DFT results

Formula  Symmetry  Case  Functional  Remark  Formation energy [eV/atom]
InFe4Ti  No. 216  -  MACE-MPA-0 (machine-learned potential)  -  -0.12
Ru3Nb  No. 139  -  DFT-r2SCAN  -  -0.10
ordered Sn0.25Ge0.75Se  No. 47  -  DFT-PBEsol  -  -0.27
NbScMg2O6  No. 225  -  DFT-r2SCAN  -  -2.64
Cr2La2C3  No. 12  -  GAM  -  0.33
MoHf2SiC4  No. 156  P3m1 order with 10% unlike pairs  DFT-PBEsol  -  0.06
Hg2PdHf  No. 123  -  PET-OMat-S (machine-learned potential)  -  -0.07
Ag4PtCu3  C2/m  -  SG4  doubtful: it includes the strain energy of another functional's geometry  0.07